First-principles data

amorphous 77Ta2O5–23Nb2O5 (mol%)
functional: DFT (r2SCAN)
remark: a learned potential made the glass
static k value: 20.389